DFT results

RPBE on rescaled r2SCAN geometries gives cleavage fracture on a (001) plane decorated with Si_Mo substitutional defects in MoSi2 (I4/mmm, #139) (C11b structure, Si coverage 2.44 nm⁻² (1 per 4 primitive cells of the plane), charge-neutral cell, cleaved across a 1.33 Å interplanar gap, Si-terminated on both faces) (remark: not checked against measurements) a change in work of separation per Si solute atom vs. the undoped crystal, without surface relaxation of -2.35 eV, a rigid-block cohesive strength estimated at the separation of maximum traction in r2SCAN of 25.8 GPa and a relative change in peak traction compared with the pure crystal, estimated at the r2SCAN peak opening of -19.9 %.